Simulation summary

1. stepped Al(100) surface with a single Zn adatom at a close-packed step: transition-state theory on RPBE with r2SCAN+rVV10's prefactor (remark: the same calculation in r2SCAN+rVV10 missed its lab check on barriers) jump rate per path parallel to the step at its foot, 25 °C 8.5e+07 s⁻¹, jump rate per path parallel to the step at its foot, 100 °C 7.6e+08 s⁻¹, jump rate per path parallel to the step at its foot, 250 °C 9.2e+09 s⁻¹, jump rate per path parallel to the step at its foot, 400 °C 3.7e+10 s⁻¹
2. yttrium and hydrogen co-doped monoclinic Hf0.5Zr0.5O2 (P21/c) with cation-site and anion-site dopant fractions of 3.12% and 1.56% respectively, stress-free, one quasi-random Zr16Hf15YO63H cell: DFT (r2SCAN) (remark: not checked against measurements) energy referenced to the polar Pca21 structure -52.0 meV per formula unit
3. amorphous GaZnO_x (Ga/Zn = 1/1), Zn atom (bonded to 4 O; 3.31 Å from the defect) at interstitial H (charge -1; as H on metal; nearest metals Zn at 1.6 Å, Ga at 2.1 Å, Ga at 2.4 Å, Zn at 3.0 Å and Zn at 3.1 Å): LAK on r2SCAN geometries (remark: such values missed their lab check; a learned potential made the glass; usually not the lowest form at this charge) C_Q (e²qQ/h) of ⁶⁷Zn -15.8 MHz
4. initially bare 4H-SiC(11-20), after adsorbing 3.7 S per nm², reaction 1/2 S2(g) → S(surface), 1.07 nm² cell: rev-vdW-DF2//r2SCAN+rVV10 (remark: r2SCAN+rVV10 missed its lab check on metals) mean energy of reaction for building up this coverage from zero -2.41 eV, mean energy change of the reaction on going from 0.9 nm⁻² to this coverage -2.48 eV
5. amorphous HfO2 with 6.7 OH groups/nm², surface Hf atom (bonded to 7 O; 3.1 Å below the adsorbate-free surface's top heavy atom) beside intact adsorbed TiF4, coverage 0.84 per nm²: PBEsol ΔSCF on r2SCAN+rVV10 geometries (remark: its lab check passed, but had no case like this; one small patch, and a learned potential made the glass; partly dissociated, with a bond stretched by over 18%; its calibration, in a metal, may not carry over; a bond of the surface opens; less sure for a transition metal in a compound) Hf 4f7/2 core ionization energy (relative to the vacuum level of the surface with no adsorbate, calibrated using one experimental peak) 20.69 eV
6. clean α-Al2O3(1-102) surface, ordered monolayer of the carboxylic acid C11H5F17O2 (R-COOH → RCOO* + H*, R = 1H,1H,2H,2H-perfluorodecyl, H* on a surface anion), 2.74 molecules per nm², 2 per cell: rev-vdW-DF2 (remark: this kind of calculation missed its lab check; such tilts were far too large) mean chain tilt from the substrate normal 49 °
7. Mo substituting for Ni at the Σ5 (310)[001] symmetric tilt grain boundary in NiAl with the CsCl structure, one solute atom per 0.78 nm²: DFT (r2SCAN) (remark: not checked against measurements) min E_seg vs. substitutional solute in bulk NiAl (E_seg < 0: segregation favored) -1.14 eV
8. interstitially incorporated In in amorphous Ni55W45, relaxed from the largest voids, mean over sites: DFT (r2SCAN) (remark: a learned potential made the glass) Bader charge of In at rest 0.25 e, volume enclosed by the zero-flux surfaces around In at its equilibrium site 15.2 Å³, magnetic moment of In at rest 0 μ_B, d_min(In–X) at rest, X = any neighbouring atom 2.52 angstrom
9. α-quartz SiO2 in P3221, S on O's site next to interstitial H, net spin 0 μB at charge +1 and 1 μB at charge 0, in a metastable form at charge 0: DD-r2SCAN (remark: a lower electronic state was found; one charge is never the lowest (negative U); such values missed their lab check) vertical PL energy, conduction band electron captured by the defect at q = +1 0.80 eV, vertical optical transition energy for electron ionization at q = 0 7.86 eV, vertical emission energy for radiative capture of a hole by the defect in charge state 0 2.72 eV, E_abs for hole photoemission to the valence band from q = +1 (vertical) 9.78 eV
10. monoclinic ZrO2 in P21/c, no. 14, Ta replacing Zr (TaZr), charge 0, spin 1/2, about C1 symmetry, nucleus: Zr with 7 O at 2.06 to 2.27 Å, 3.47 Å from the atom with the most spin: hybrid DFT (HSE06) spin density integrated over the atom's Voronoi cell 0.011 electrons, integrated s spin density inside the atomic PAW sphere 0.001 electrons, d-projected spin magnetization within the atom's PAW sphere 0.008 electrons
11. amorphous InGaO_x (In/Ga = 1/5), Ga atom (bonded to 5 O; 3.62 Å from the defect) at an O vacancy holding one H (charge -1; as H on metal; the missing O was bonded to 1 In and 2 Ga; nearest metals Ga at 1.3 Å, Ga at 2.0 Å, In at 2.2 Å, Ga at 3.5 Å and Ga at 3.6 Å): LAK on r2SCAN geometries (remark: such values missed their lab check; a learned potential made the glass; metals trap two of the electrons, and in HSE06 such forms are almost never as stable as charge +1) ⁷¹Ga QCC (C_Q) 13.3 MHz
12. zinc-blende SiGe in F-43m, Ir on Si's site, an ordered alloy, net spin 1 μB at charge 0 and 0 μB at charge -1: DD-r2SCAN (remark: the same atoms are lower as another defect; the spin is unsure; such values missed their lab check) luminescence band width at 0 K for capture of a hole by the defect with charge -1 0.11 eV